DFT results

We ran PBEsol on HSE06 geometries on the ($\mathrm{Be_{Al}}$ + $\mathrm{V_{N}}$) complex in wurtzite AlN in No. 186 (spin-1/2 center with charge -1, near-Cs symmetry) and found that its spin population summed over all Al atoms is 0.70 electrons, its spin population summed over all Be atoms is 0.01 electrons and its spin population summed over all N atoms is 0.29 electrons.
When Re on Al's site in α-Al2O3 in R-3c (charge -1, spin 1/2, about C1 symmetry) is calculated with DD-PBE0 on HSE06 geometries, the spin population summed over all Al atoms is 0.02 electrons, the spin population summed over all O atoms is 0.19 electrons and the spin population summed over all Re atoms is 0.78 electrons.